We ran DFT (PBE) on RuZrSr2O6 (C2/m) (uniaxially strained by -0.75% along [100]) and found that its density of states within about 0.2 eV of the Fermi level is 0.270 states/eV per atom, its spin polarisation near the Fermi level is -98.34 %, its largest spin moment on one atom is 1.344 μB, its energy relative to the unstrained cell is 0.436 meV/atom and its uniaxial stress, positive in tension is -1.441 GPa.

We ran AM05 on PbPdAg2O4 (I-4m2) (using the Ag2PdSnO4 cell parameters) and found that its density of states within about 0.2 eV of the Fermi level is 0.420 states/eV per atom.

When MgGeSb2 (R3m) is calculated with DFT-LDA, the density of states within about 0.2 eV of the Fermi level is 0.364 states/eV per atom and the mean Fermi velocity is 3.944 10⁵ m/s.

When Nb2TaHfN4 (Pmm2) is calculated with DFT (PBE), the density of states within about 0.2 eV of the Fermi level is 0.340 states/eV per atom.

We ran revPBE on face-centered cubic Zr and found that its density of states within about 0.2 eV of the Fermi level is 1.554 states/eV per atom and its mean Fermi velocity is 4.653 10⁵ m/s.

When In3Ag5Cu2 (Pm) is calculated with PBE+D3, the density of states within about 0.2 eV of the Fermi level is 0.334 states/eV per atom.

We ran rev-vdW-DF2 on TaNb4N5 (Cm) (-1.5% biaxial strain in the (001) plane) and found that its density of states within about 0.2 eV of the Fermi level is 0.109 states/eV per atom.

When ReSTe (P-6m2) is calculated with DFT (PBEsol), the density of states within about 0.2 eV of the Fermi level is 0.842 states/eV per atom.

We ran DFT-LDA on AlLa3C (Pm-3m) (strained +2.4% in shear between [110] and [001]) and found that its density of states within about 0.2 eV of the Fermi level is 0.737 states/eV per atom, its energy relative to the unstrained cell is 1.677 meV/atom and its shear stress is 0.823 GPa.

When Ag2InTaO5 (P4mm) (at 15 GPa) is calculated with revPBE, the density of states within about 0.2 eV of the Fermi level is 0.044 states/eV per atom.

When SnAu2Sc2 (P4/mbm) (using the Sc2Ni2Sn cell parameters) is calculated with DFT (PBE), the density of states within about 0.2 eV of the Fermi level is 0.365 states/eV per atom.

We ran PW91 on HfSe2 (Fm-3m) (remark: doubtful) and found that its density of states within about 0.2 eV of the Fermi level is 0.291 states/eV per atom and its mean Fermi velocity is 5.563 10⁵ m/s.